crystal	case	functional	remark	Si acceptor level above the valence band maximum [eV]	depth ΔE of the deepest defect level from the closer of E_c and E_v [eV]
chalcopyrite Ga0.5Al0.5As	silicon on the arsenic site (Si_As)	a hydrogen-like model (on r²SCAN+rVV10's band mass)	a hydrogen-like estimate	0.06	0.06